Calculated properties

Within optB88-vdW//rev-vdW-DF2, WO2I adsorbed on Si-terminated tetragonal WSi2(112) (remark: the same calculation in rev-vdW-DF2 missed its lab check on binding energies) is found to have a harmonic ΔG_ads at 200 °C, 10 Pa of -3.41 eV, a harmonic ΔG_ads at 300 °C, 10 Pa of -3.10 eV and a harmonic ΔG_ads at 400 °C, 10 Pa of -2.80 eV.
Within HISS, a-In-Zn-O (In:Zn = 1:5) containing an H_i defect (independent structural model 2 with 150 atoms) (remark: a learned potential made the glass; not checked against measurements) is found to have a level depth EC − ε(+1/-1) with each charge at its own most stable site (charge -1 limited to the hydride form) of -0.89 eV and an energy separation EC − ET for the +1/-1 transition between the lowest-energy sites of the two charge states of -0.89 eV.
Bis(ethylbenzene)molybdenum adsorbed on a full inhibitor layer of butylphosphonic acid (bound by BuPO3H2 → PC4H10O3* + ½ H2; 5.4 per nm²), less one molecule per cell, on clean W(110) surface (1.48 nm² of surface per supercell) was studied in r2SCAN+rVV10 (remark: not checked against measurements; the reference layer relaxed to a lower form), where its molecular adsorption energy, E(surface + molecule) − E(surface) − E(molecule) equals -0.62 eV.
Within HSE06 ΔSCF on r2SCAN+rVV10 geometries, a Cl atom (in Cl3Hf; bonded to Hf; one of 3 alike) of the adsorbed product of the step O-H* + HfCl4 → O-HfCl3* + HCl on AlN(10-10) with 1 ML of OH on Al and 1 ML of H on N (1 ML = one per top-layer atom of that element) (adsorbate coverage of 1.08 per nm²) (remark: its lab check passed, but had no case like this; the surface is metastable, as it has a lower form; the product may have lower forms) is found to have a binding energy Eb of the chlorine 2p3/2 level with respect to the vacuum level of the surface without adsorbates (calibrated to one measured line) of 203.50 eV.
N-vacancy defect near the interface between Si3N4 and Si(001) (0.1 Å into the Si from interface 1, at a site bonded to 3 Si) was studied in TASK (remark: one site in one model; shallow levels aren't counted), where its q(EF = E_VBM), Si equals 1 e and its stable charge state with the Fermi level at the conduction band minimum of Si equals -1 e.
1L ZrS2 on 1L GaSe in parallel orientation with AbbA BcA registry (stacking written from the bottom layer up, anion sites capitalized, lattice mismatch fully accommodated by strain) was studied in optB86b-vdW (remark: not checked against measurements; sensitive to the choice of valence shells), where its distance from the top atomic plane of the lower layer to the bottom atomic plane of the upper layer equals 3.075 Å.
Ta on Cu's site at the top of the slip by 1/6[11-2] on (111) in Cu [Fm-3m] was studied in PBEsol on r2SCAN geometries (remark: not checked against measurements), where its E_seg at the site nearest the fault plane, negative for binding equals -0.056 eV.
Within r2SCAN+rVV10 on r2SCAN geometries, an extra Al atom in amorphous MgAl2O4 (mean over cells' lowest sites) (remark: not checked against measurements; a learned potential made the glass; an electronic state is unsure) is found to have a (+1/0) level relative to the valence band maximum of 4.06 eV.
The reaction GeH2* → GeH* + H* (decomposition of an adsorbed fragment; the group's H moves to a surface Ge atom that is bonded to its site) bridging neighbouring atoms of two dimers in one row (Ge and Ge) on otherwise clean silicon (001)-(2×1) surface whose top atomic layer is germanium (slab model with a 2.36 nm² lateral cell) was studied in transition-state theory on r2SCAN+rVV10 (remark: this method missed its lab check on barriers; a lower path may exist; the reference surface relaxed to a lower form), where its base-10 logarithm of the barrier-crossing rate constant in s⁻¹ at 400 °C equals 6.0, its base-10 logarithm of the barrier-crossing rate constant in s⁻¹ at 600 °C equals 7.7, its base-10 logarithm of the barrier-crossing rate constant in s⁻¹ at 800 °C equals 8.7 and its base-10 logarithm of the barrier-crossing rate constant in s⁻¹ at 1000 °C equals 9.4.
Hydrogen in an interstitial position adjacent to tin at the silicon position (H(i)–Sn(Si)) in alpha-quartz SiO2 [P3221] (charge -1, atom: Sn with 3 O at 2.04 to 2.08 Å, part of the defect) was studied in r2SCAN ΔSCF (remark: such values missed their lab check, which had only other elements), where its Sn 3d BE shift referenced to the tin-on-silicon defect with charge 0 equals -2.99 eV, its Sn 3d initial-state CLS vs. Sn_Si (q = 0) equals -2.73 eV and its final-state contribution to the Sn 3d core-level shift relative to Sn on the Si site in charge state 0 equals -0.26 eV.
Within r2SCAN+rVV10, a shorted capacitor of polar (Pca21) HfO2 (001) between O-ended RuO2(100) electrodes (8 cation planes thick, rutile RuO2 strained to fit the film, abrupt single-domain model, polarization counted from cubic fluorite, planes counted from the interface that the polarization points away from) (remark: not checked against measurements; an electrode reconstructed) is found to have a polar cation–anion off-centring along the film normal in cation layer 2 of 0.14 Å, a polar cation–anion off-centring along the film normal in cation layer 3 of 0.21 Å, a polar cation–anion off-centring along the film normal in cation layer 4 of 0.21 Å, a polar cation–anion off-centring along the film normal in cation layer 5 of 0.21 Å, a polar cation–anion off-centring along the film normal in cation layer 6 of 0.21 Å and a polar cation–anion off-centring along the film normal in cation layer 7 of 0.20 Å.
Within CCSD(T)//ωB97X-D3(BJ), the gas-phase ion-pair formation e⁻ + PhEt → Ph⁻ + C2H5⁺ + e⁻ (parent molecule: ethylbenzene) (remark: not checked against measurements) is found to have a thermodynamic threshold (T = 0 K) of 11.32 eV.